First-principles data

[PBEsol on HSE06 geometries] alpha-GaN, O dopant on a N site next to a Fe dopant on a Ga site, charge 0, spin 2, about Cs symmetry, nucleus: Ga with 4 N at 1.92 to 1.96 Å, 3.12 Å from the atom with the most spin, mean of 2 alike (remark: the isotropic part lacks core polarization): isotropic hyperfine parameter a(⁶⁹Ga) = 12.9 MHz, axial hyperfine coupling constant b of ⁶⁹Ga (with A∥ = a + 2b) = 1.05 MHz